First-principles data

Task: estimate the r2SCAN+rVV10 result for Ru(acac)3/W(110) (bare surface) (coverage 0.67 per nm², intact) (remark: partly dissociated, with a bond stretched by over 18%; at best metastable, as a reacted form is lower in r2SCAN+rVV10).
Answer: shortest bond from adsorbate Ru to surface W 2.65 Å, shortest bond from adsorbate C to surface W 2.12 Å, shortest bond from adsorbate O to surface W 2.06 Å, largest change in Ru-O bond length on adsorption 0.991 Å, largest change in C-O bond length on adsorption 0.161 Å and largest change in C-C bond length on adsorption 0.082 Å